First-principles data

CsNdS$_{2}$ (#194) by r2SCAN+rVV10 → bulk-to-shear modulus ratio 1.74, longitudinal speed of sound 4.10 km/s, shear wave velocity 2.34 km/s, mean sound speed 2.60 km/s, Debye temperature 247 K, amorphous limit of the lattice thermal conductivity 0.50 W/(m K)
Cu$_{2}$Nb$_{8}$O$_{21}$ (#12) by r²SCAN → bulk-to-shear modulus ratio 2.59, longitudinal speed of sound 7.62 km/s, shear wave velocity 3.85 km/s, mean sound speed 4.31 km/s, Debye temperature 577 K, amorphous limit of the lattice thermal conductivity 1.7 W/(m K)